We ran DFT-HSE06 on interstitial H adjacent to interstitial N (Hᵢ–Nᵢ) in baddeleyite-type HfO₂ (charge -1, spin 1/2, about C1 symmetry, nucleus: Hf with 7 O at 2.12 to 2.30 Å, 1 N at 2.21 Å and 1 H at 2.45 Å, 2.21 Å from the atom with the most spin) (remark: this charge is never the stable one; the isotropic part lacks core polarization) and found that its isotropic hyperfine coupling constant of ¹⁷⁷Hf is -24.0 MHz and its b(¹⁷⁷Hf) in A∥ = a + 2b is -0.52 MHz.
We ran DFT-HSE06 on N replacing O adjacent to a vacant O site (N_O–Va_O) in monoclinic ordered Hf₀.₅Zr₀.₅O₂ in Pc, no. 7 (polar orthorhombic phase, Hf and Zr in alternate (001) planes, charge 0, spin 1/2, on the O site with 1 Hf and 2 Zr at a mean 2.11 Å and the O site with 2 Hf and 2 Zr at a mean 2.19 Å, about C1 symmetry, nucleus: Hf with 5 O at 2.08 to 2.19 Å and 1 N at 2.13 Å, 3.93 Å from the atom with the most spin) (remark: the isotropic part lacks core polarization) and found that its isotropic hyperfine coupling constant of ¹⁷⁷Hf is 55.4 MHz and its b(¹⁷⁷Hf) in A∥ = a + 2b is 6.75 MHz.
We ran DFT-HSE06 on a vacant Hf site adjacent to interstitial H (Va_Hf–Hᵢ) in tetragonal HfSiO₄ in I4₁/amd, no. 141 (charge 0, spin 1/2, about C1 symmetry, nucleus: Hf with 8 O at 2.11 to 2.26 Å, 4.59 Å from the atom with the most spin) (remark: this charge is never the stable one; the isotropic part lacks core polarization) and found that its isotropic hyperfine coupling constant of ¹⁷⁷Hf is -1.38 MHz and its b(¹⁷⁷Hf) in A∥ = a + 2b is -0.06 MHz.